NbPtGa (P63/mmc)
functional: DFT (r2SCAN)
spectral extent of optical hyperbolicity: 0.00 eV
mean interband ε″ (800–2500 nm): 34

AgReBr6 (R-3)
functional: r2SCAN+rVV10
N(E<sub>F</sub>): 0.43 per eV per atom

intermetallic BaRh<sub>2</sub>Cu (R3m)
functional: DFT (r2SCAN)
Ba 5d projected DOS at the Fermi level (states/eV per Ba atom): 0.13
Rh 4d projected DOS at the Fermi level (states/eV per Rh atom): 1.35
Cu 3d projected DOS at the Fermi level (states/eV per Cu atom): 0.21

TaPd6Ag (P4/mmm)
functional: DFT (r2SCAN)
5d-projected electron count per Ta site in the occupied bands: 3.6
Ta 5d-band center vs. E<sub>F</sub> (occupied states): -3.36 eV
4d-projected electron count per Pd site in the occupied bands: 9.3
Pd 4d-band center vs. E<sub>F</sub> (occupied states): -2.79 eV
4d-projected electron count per Ag site in the occupied bands: 9.8
Ag 4d-band center vs. E<sub>F</sub> (occupied states): -4.16 eV

CaAu10Al2 (Fmmm)
functional: DFT (r2SCAN)
unscreened free-electron (Drude) plasma energy: 5.02 eV
minimum principal-axis bare plasma energy ħω_p,min: 4.66 eV
plasmonic figure of merit −ε′/ε″ at 633 nm: 0.97
solar absorptance at zero transmittance: 26 %
visible transmittance T<sub>vis</sub> at a film thickness of 10 nm: 28 %
spectral extent of optical hyperbolicity: 0.00 eV

C<sub>2</sub>Ca<sub>2</sub>Mn<sub>2</sub>N (C2/m)
functional: DFT (r2SCAN)
N(E<sub>F</sub>): 0.14 per eV per atom

AgO<sub>7</sub>P<sub>2</sub>V (P2<sub>1</sub>/c)
functional: r2SCAN+U
d<sub>NN</sub>(P–O): 1.49 Å
d<sub>NN</sub>(V–O): 1.96 Å
d<sub>NN</sub>(Ag–O): 2.36 Å

Ge2SiSe6 (C2/c)
functional: r2SCAN + SOC
valence-band spin splitting: 0.00 meV
k-linear spin-splitting coefficient of the valence band: 0.00 eV Å
SOC-induced conduction-band spin splitting: 0.00 meV
conduction-band spin-splitting constant α: 0.00 eV Å

gadolinium cadmium aluminum sulfide Gd<sub>3</sub>CdAlS<sub>7</sub> (P6<sub>3</sub>), 155Gd nuclear gamma resonance (NGR) spectrum
functional: DFT (r2SCAN)
gadolinium isomer shift δ<sub>IS</sub> (rel. to source in SmPd<sub>3</sub> matrix): 0.58 mm/s
Gd Mössbauer quadrupole coupling constant e²qQ: -4.47 mm/s
EFG V<sub>zz</sub> (Gd): -10.2 ×10²¹ V/m²
EFG asymmetry parameter η at the Gd site: 0.06

ordered LaSb<sub>0.25</sub>P<sub>0.75</sub> (Pmmm)
functional: r2SCAN+rVV10
mean Bader charge on lanthanum atoms: 1.68 e
mean Bader charge on antimony atoms: -1.53 e
mean Bader charge on phosphorus atoms: -1.73 e

intermetallic LaIrPdSn<sub>2</sub> (P4/nmm)
functional: DFT (r2SCAN)
d<sub>NN</sub>(Pd–Sn): 2.61 Å
d<sub>NN</sub>(Ir–Sn): 2.65 Å
d<sub>NN</sub>(La–Sn): 3.39 Å

barium ytterbium iodide BaYb<sub>2</sub>I<sub>6</sub> (P-31m)
functional: r2SCAN+rVV10
EFG V<sub>zz</sub> (I): -12.6 ×10²¹ V/m²
EFG asymmetry parameter η at the I site: 0.47
absolute value of eQV_zz/h at the iodine nucleus: 210 MHz
highest ν<sub>NQR</sub>(I): 60.6 MHz